Calculated properties

At the HSE06@PBE level, GeSiAs2O (No. 9) shows a calculated VBM–CBM gap of 1.3 eV.